When oxygen on Ir(111) at -1.3% strain is calculated with PET-MAD (a learned potential), the energy of adsorption of oxygen at 1/4 ML surface coverage is -2.71 eV, the energy of adsorption of additional oxygen from 1/4 up to 1/2 monolayer coverage is -2.32 eV, the differential O adsorption energy from 1/2 to 1 ML is -0.96 eV and the frequency of the oxygen vibration normal to the surface at 1/4 ML coverage is 503 cm-1.